the Bethe-Salpeter equation (on r2SCAN's bands) predicts that forsterite (Mg2SiO4) in Pnma has an Eb^BSE (lowest singlet exciton) of 0.765 eV, a f_osc (first bright exciton, optimal polarization) of 1.9 per nm³, a first bright exciton's total oscillator strength of 0.63 per nm³, an energy of the first non-dark singlet exciton relative to the lowest singlet of 495 meV and an energy offset ΔE of the lowest optically bright exciton from the lowest singlet state of 495 meV.
the Bethe-Salpeter equation (on r2SCAN's bands) gives Rb6PdGe2S8 in C2/m an Eb^BSE (lowest singlet exciton) of 1.386 eV, an energy of the first non-dark singlet exciton relative to the lowest singlet of 835 meV and an E(S1) − E(T1) of 404.8 meV.
the Bethe-Salpeter equation (on r2SCAN's bands) gives triclinic CaGe₂O₅ an Eb^BSE (lowest singlet exciton) of 0.402 eV, an E(S1) − E(T1) of 90.7 meV, an energy of the first non-dark singlet exciton relative to the lowest singlet of 332 meV and an energy offset ΔE of the lowest optically bright exciton from the lowest singlet state of 332 meV.
the Bethe-Salpeter equation (on r2SCAN's bands) predicts that CsCl₃ in Pnma, orthorhombic has an Eb^BSE (lowest singlet exciton) of 2.635 eV, an E(S1) − E(T1) of 679.6 meV, an energy of the first non-dark singlet exciton relative to the lowest singlet of 1672 meV and an energy offset ΔE of the lowest optically bright exciton from the lowest singlet state of 1672 meV.
the Bethe-Salpeter equation (on r2SCAN's bands) gives NH₄Zn₄RhZr₃F₂₄ in P1, triclinic an Eb^BSE (lowest singlet exciton) of 4.238 eV, an energy of the first non-dark singlet exciton relative to the lowest singlet of 3597 meV and an E(S1) − E(T1) of 573.0 meV.
the Bethe-Salpeter equation (on r2SCAN's bands) gives Cs₂AgVSe₄ in Ibam, orthorhombic an Eb^BSE (lowest singlet exciton) of 0.795 eV, an energy of the first non-dark singlet exciton relative to the lowest singlet of 258 meV and an E(S1) − E(T1) of 122.6 meV.
the Bethe-Salpeter equation (on r2SCAN's bands) gives (BF₃)(CF₄)₂(SeF₄) in P1, triclinic (gap: G0W0) an Eb^BSE (lowest singlet exciton) of 4.101 eV, an energy offset ΔE of the lowest optically bright exciton from the lowest singlet state of 0.000 meV, an energy of the first non-dark singlet exciton relative to the lowest singlet of 0.000 meV, a first bright exciton's total oscillator strength of 0.19 per nm³, a f_osc (first bright exciton, optimal polarization) of 0.6 per nm³ and an E(S1) − E(T1) of 1300.6 meV.
the Bethe-Salpeter equation (on r2SCAN's bands) gives RbTeO3 in I4mm (gap: G0W0) an Eb^BSE (lowest singlet exciton) of 0.472 eV, an energy difference ΔE between the lowest bright exciton and the lowest singlet state of 66 meV, an energy of the first non-dark singlet exciton relative to the lowest singlet of 66 meV, a first bright exciton's total oscillator strength of 5.64 per nm³, a f_osc (first bright exciton, optimal polarization) of 8.5 per nm³ and an E(S1) − E(T1) of 163.6 meV.
the Bethe-Salpeter equation (on r2SCAN's bands) gives BaSbF5 in Pbcm (gap: G0W0) an Eb^BSE (lowest singlet exciton) of 1.294 eV, an energy offset ΔE of the lowest optically bright exciton from the lowest singlet state of 0.000 meV, an energy of the first non-dark singlet exciton relative to the lowest singlet of 0.000 meV, a first bright exciton's total oscillator strength of 0.65 per nm³, a f_osc (first bright exciton, optimal polarization) of 2.0 per nm³ and an E(S1) − E(T1) of 1409.4 meV.
the Bethe-Salpeter equation (on r2SCAN's bands) gives KSbS₂ in C2/c, monoclinic an Eb^BSE (lowest singlet exciton) of 0.309 eV, an energy offset ΔE of the lowest optically bright exciton from the lowest singlet state of 152 meV, an energy of the first non-dark singlet exciton relative to the lowest singlet of 152 meV, a first bright exciton's total oscillator strength of 0.34 per nm³, a f_osc (first bright exciton, optimal polarization) of 1.0 per nm³ and an E(S1) − E(T1) of 131.4 meV.
the Bethe-Salpeter equation (on r2SCAN's bands) gives tribarium tungstate in Fm3̄m, cubic an Eb^BSE (lowest singlet exciton) of 0.926 eV, an E(S1) − E(T1) of 249.3 meV, a f_osc (first bright exciton, optimal polarization) of 0.6 per nm³, a first bright exciton's total oscillator strength of 0.61 per nm³, an energy of the first non-dark singlet exciton relative to the lowest singlet of 343 meV and an energy difference ΔE between the lowest bright exciton and the lowest singlet state of 343 meV.
the Bethe-Salpeter equation (on r2SCAN's bands) gives KMgI₃ in Pnma, orthorhombic an Eb^BSE (lowest singlet exciton) of 0.529 eV, an energy of the first non-dark singlet exciton relative to the lowest singlet of 90 meV and an energy offset ΔE of the lowest optically bright exciton from the lowest singlet state of 90 meV.
the Bethe-Salpeter equation (on r2SCAN's bands) predicts that TlBa₂F₇ in P2₁/c, monoclinic has an Eb^BSE (lowest singlet exciton) of 1.798 eV, an E(S1) − E(T1) of 512.5 meV, a f_osc (first bright exciton, optimal polarization) of 0.3 per nm³, a first bright exciton's total oscillator strength of 0.11 per nm³, an energy of the first non-dark singlet exciton relative to the lowest singlet of 5 meV and an energy offset ΔE of the lowest optically bright exciton from the lowest singlet state of 309 meV.
the Bethe-Salpeter equation (on r2SCAN's bands) gives paratellurite (tellurium(IV) oxide) an Eb^BSE (lowest singlet exciton) of 0.500 eV, an energy offset ΔE of the lowest optically bright exciton from the lowest singlet state of 134 meV, an energy of the first non-dark singlet exciton relative to the lowest singlet of 134 meV, a first bright exciton's total oscillator strength of 0.52 per nm³, a f_osc (first bright exciton, optimal polarization) of 0.8 per nm³ and an E(S1) − E(T1) of 251.0 meV.
the Bethe-Salpeter equation (on r2SCAN's bands) predicts that B₃ON₂F in P2₁, monoclinic has an Eb^BSE (lowest singlet exciton) of 1.314 eV, an E(S1) − E(T1) of 200.7 meV, a f_osc (first bright exciton, optimal polarization) of 0.8 per nm³, a first bright exciton's total oscillator strength of 0.28 per nm³, an energy of the first non-dark singlet exciton relative to the lowest singlet of 0.000 meV and an energy offset ΔE of the lowest optically bright exciton from the lowest singlet state of 5 meV.
the Bethe-Salpeter equation (on r2SCAN's bands) predicts that H2O in C2221 has an Eb^BSE (lowest singlet exciton) of 1.590 eV, an E(S1) − E(T1) of 188.4 meV, a f_osc (first bright exciton, optimal polarization) of 0.6 per nm³, a first bright exciton's total oscillator strength of 0.19 per nm³, an energy of the first non-dark singlet exciton relative to the lowest singlet of 0.000 meV and an energy offset ΔE of the lowest optically bright exciton from the lowest singlet state of 0.000 meV.